Calculations on Sc substituting for Nb in A15 Nb3Ge (Pm-3n) (4.17% Sc) with HSE06 yield a density of states within about 0.4 eV of the Fermi level of 0.796 states/eV per atom.
Calculations on the neutral point defect v_{Sb} in La₅Pb₃Sb (P6₃/mcm, hexagonal) (supercell of 36 atoms) with HSE06 yield a density of states within about 0.4 eV of the Fermi level of 0.604 states/eV per atom.
With HSE06, we obtain for the point defect Pt_{Ir} (11-fold site) in Mg₂Ta₂Ir₃ (R3̄m, rhombohedral) (site fraction 1/12) a density of states within about 0.4 eV of the Fermi level of 0.249 states/eV per atom.
Calculations on the point defect Mo_{Pd} in B2 PdAl (Pm3̄m, cubic) (site fraction 1/16) with r²SCAN yield a density of states within about 0.4 eV of the Fermi level of 0.343 states/eV per atom.
With LDA, we obtain for the point defect Ca_{Sr} in SrAuSi (P3̄m1, trigonal) (site fraction 1/18) a density of states within about 0.4 eV of the Fermi level of 0.628 states/eV per atom.
Calculations on the point defect Cu_{Ta} in A15 Ta₃Sn (site fraction 1/24) with GGA-PBEsol yield a density of states within about 0.4 eV of the Fermi level of 0.826 states/eV per atom.
With GGA-PBEsol, we obtain for MnCu₂Ga (Fm3̄m, cubic) a density of states within about 0.4 eV of the Fermi level of 0.364 states/eV per atom, a spin polarisation near the Fermi level of -8.43 % and a largest spin moment on one atom of 3.413 μB.
Calculations on the point defect Zr_{Ta} (next to 7 Mo and 7 Ta) in Ta₃Mo₂ (R3̄m, rhombohedral) (site fraction 1/21) with BEEF-vdW yield a density of states within about 0.4 eV of the Fermi level of 0.798 states/eV per atom.